Computed values

| crystal | symmetry | case | experiment | theory | result |
|---|---|---|---|---|---|
| Ti3B2Si | P6_3/mmc | - | - | GGA-PBE | lattice parameter a 3.148 angstrom; lattice parameter c 18.41 angstrom; mass density 4.063 g/cm^3; ⟨dNN⟩ 2.299 angstrom; minimum first-shell distance around Si 2.704 angstrom; longest Si–X distance (X = first-shell neighbor) 2.704 angstrom |
| SrLi4 | P6_3/mmc | -1.2% [0001] uniaxial strain | - | GGA-PBE | lattice parameter a 10.60 angstrom; lattice parameter c 8.409 angstrom; mass density 1.404 g/cm^3; ⟨dNN⟩ 3.035 angstrom; minimum first-shell distance around Sr 3.683 angstrom; longest Sr–X distance (X = first-shell neighbor) 4.365 angstrom |
| MgGePBi | R3m | under 2 GPa | - | GGA-PBE | lattice parameter a 3.557 angstrom; lattice parameter c 27.54 angstrom; mass density 5.561 g/cm^3; ⟨dNN⟩ 2.590 angstrom; minimum first-shell distance around Mg 2.516 angstrom; longest Mg–X distance (X = first-shell neighbor) 2.516 angstrom |
| TlNi4Cr | P3m1 | - | - | GGA-PBE | lattice parameter a 4.831 angstrom; lattice parameter c 7.829 angstrom |
| CdNiO4 | Amm2 | under 15 GPa | - | PBE+D3(BJ) | lattice parameter a 3.648 angstrom; lattice parameter b 2.940 angstrom; mass density 6.605 g/cm^3; ⟨dNN⟩ 1.920 angstrom; minimum first-shell distance around O 1.873 angstrom; longest O–X distance (X = first-shell neighbor) 2.463 angstrom |
| ScGaN2 | P-4m2 | - | - | GGA-PBEsol | lattice parameter a 3.309 angstrom; lattice parameter c 4.671 angstrom; mass density 4.633 g/cm^3; ⟨dNN⟩ 2.005 angstrom |
| Bi2RuFeO6 | R3 | -1.6% biaxial strain in the (0001) plane | - | GGA-PBE | lattice parameter a 5.574 angstrom; lattice parameter c 14.20 angstrom; mass density 8.747 g/cm^3; ⟨dNN⟩ 2.078 angstrom; minimum first-shell distance around Fe 1.975 angstrom; longest Fe–X distance (X = first-shell neighbor) 2.173 angstrom |
| SnSi7C8 | Cm | -0.5% (001) biaxial strain | - | GGA-PBEsol | lattice parameter a 13.62 angstrom; lattice parameter b 3.121 angstrom; lattice parameter c 10.42 angstrom; mass density 3.930 g/cm^3; ⟨dNN⟩ 1.890 angstrom; minimum first-shell distance around Sn 2.079 angstrom |
| Nb2Ni2BaO9 | Cmc2_1 | - | - | PBE+U | lattice parameter a 24.14 angstrom; lattice parameter b 5.639 angstrom; lattice parameter c 5.596 angstrom |
| In4BP5 | Cm | -2% (001) biaxial strain | - | r²SCAN | lattice parameter a 12.86 angstrom; lattice parameter b 3.881 angstrom; lattice parameter c 9.822 angstrom; mass density 4.755 g/cm^3; ⟨dNN⟩ 2.314 angstrom; minimum first-shell distance around In 2.496 angstrom |
| TaAlO4 | P-4m2 | under 4.5 GPa | TaAlO4 (alumotantite, Pbcn) at ambient pressure: density 7.47 g/cm³ | GGA-PBEsol | lattice parameter a 3.369 angstrom; lattice parameter c 5.051 angstrom; mass density 7.878 g/cm^3; ⟨dNN⟩ 1.905 angstrom; Al-site bond length averaged over the 8 nearest neighbours 2.124 angstrom |
| Pb6S3SeTe2 | C2/m | +0.8% [100] uniaxial strain | - | GGA-PBE | lattice parameter a 14.72 angstrom; lattice parameter b 4.388 angstrom; lattice parameter c 12.47 angstrom; mass density 7.645 g/cm^3; ⟨dNN⟩ 3.057 angstrom; minimum first-shell distance around Te 3.223 angstrom |